Simulation summary

Formula, Symmetry, System, Theory, Remark, Result
"Pca2_1 Hf0.5Zr0.5O2:(Y,Ce) with 6.25% Y and 3.12% Ce on the cation sublattice and 1.56% charge-compensating V_O on the O sublattice", -, "fully relaxed, single Zr15Hf14Y2CeO63 SQS", r2SCAN+rVV10, -, mass density ρ 7.910 g/cm3; effective frequency of the polar phonons 298 cm-1
amorphous Rh20Al80, -, melt-quenched, PBEsol, a learned potential made the glass, dens. 4.40 g/cm3
lead-doped tetragonal ZrO2 (space group P42/nmc) with Pb on 6.25% of its cation sites and compensating vacancies on 3.12% of its O sites, -, "fully relaxed, single Zr30Pb2O62 SQS", r2SCAN+rVV10, -, mass density ρ 6.317 g/cm3; effective frequency of the polar phonons 241 cm-1
"Hf0.5Zr0.5O2 with the monoclinic P21/c structure, N incorporated on 3.12% of anion sites, O-site vacancies (1.56%) providing charge compensation", -, "epitaxial constraint: polar phase (001), biaxial strain +2%, orientation of lowest energy for this phase, 1 SQS, Hf16Zr16O61N2", r2SCAN+rVV10, -, mass density ρ 7.916 g/cm3; effective frequency of the polar phonons 350 cm-1
wurtzite GaN co-doped with Sr (4.17% of cation sites) and Zr (4.17% of cation sites), -, "fully relaxed, single Ga44Sr2Zr2N48 SQS", r2SCAN+rVV10, -, "mass density ρ 6.020 g/cm3; effective polar phonon frequency perpendicular to c 533 cm-1; ω_eff,∥ of the polar phonons (∥ c) 495 cm-1"
solid C8H22Cl2N2Si3 (SMILES C[Si](C)(C)N1CCN([Si](C)(C)C)[Si]1(Cl)Cl), -, "molecular crystal, space group Pbcn, 4 formula units per primitive cell", rev-vdW-DF2, -, D_calc 1.280 g/cm3; smallest lattice constant 6.711 angstrom; second-largest lattice constant 13.393 angstrom; length of the longest crystallographic axis 17.408 angstrom
polar orthorhombic (Pca21) Hf0.5Zr0.5O2 with Ce on 12.5% of the cation sites, -, "(111) film at +2% biaxial strain, one quasi-random Hf14Zr14Ce4O64 cell", r2SCAN+rVV10, -, mass density ρ 7.878 g/cm3; effective frequency of the polar phonons 271 cm-1
polar orthorhombic Hf0.5Zr0.5O2 (space group 29) with cation-site La at 6.25% and compensating O vacancies on 1.56% of the O sublattice, -, "(111) film, -1% epitaxial strain, one Hf15Zr15La2O63 SQS supercell", r2SCAN+rVV10, -, mass density ρ 8.181 g/cm3; effective frequency of the polar phonons 302 cm-1
polar orthorhombic (Pca21) ZrO2 with Ce on 6.25% of the cation sites, -, "stress-free, one quasi-random Zr30Ce2O64 cell", r2SCAN+rVV10, -, mass density ρ 6.100 g/cm3; effective frequency of the polar phonons 297 cm-1
solid Ti(C7H7)(C5H5) (C7H7 has SMILES C1=CC=C[CH-]C=C1), -, "molecular crystal, space group Pnma, 4 formula units per primitive cell, hypothetical packing copied from the Zr analogue", rev-vdW-DF2, -, D_calc 1.496 g/cm3; smallest lattice constant 7.949 angstrom; second-largest lattice constant 10.562 angstrom; length of the longest crystallographic axis 10.792 angstrom; lowest optical phonon frequency at Γ 27 cm-1
Ta2N, P-3m1, "random distribution of C on the N sublattice, 12.1 defects per 100 lattice sites, i.e. 36% of the N sublattice", PBEsol, -, ρ_calc 15.6 g/cm3; volume change relative to the perfect crystal with the same number of lattice sites (uncertainty at least 0.5 percentage points) 1.0 %
wurtzite AlN with Lu on 8.33% of the cation sites, -, "(0001) film at -3% biaxial strain, one quasi-random Al44Lu4N48 cell", r2SCAN+rVV10, -, "mass density ρ 4.268 g/cm3; effective polar phonon frequency perpendicular to c 693 cm-1; ω_eff,∥ of the polar phonons (∥ c) 629 cm-1"